Q: What does r2SCAN+rVV10 give for the reaction [C4H9S]* + HfI4 → I* + [C4H9S]HfI3 at a full inhibitor layer of butanethiol (bound by BuSH → C4H9S* + ½ H2; 6.1 per nm²), less one molecule per cell, on bare W(110) (1.48 nm² cell) (remark: the reference layer relaxed to a lower form)?
A: The atoms-in-molecules (AIM) charge of the reacting W atom at the transition state is 0.42 e, the atoms-in-molecules (AIM) charge of the reacting S atom at the transition state is -0.72 e, the atoms-in-molecules (AIM) charge of the reacting Hf atom at the transition state is 1.52 e and the atoms-in-molecules (AIM) charge of the reacting I atom at the transition state is -0.42 e.